Calculated properties

Crystal  Case  Theory  Minimum H(molecule)–B(membrane) separation [Å]  Cl-H bond length in the molecule [Å]  Maximal single-atom displacement in the host sheet [Å]  Total m_spin [μB]
single HCl molecule on freestanding monolayer h-BN with a pore formed by removing one N atom and its three neighbors and replacing the 6 edge atoms with O  in its physisorption well  r²SCAN+rVV10  2.90  1.289  0.05  0.00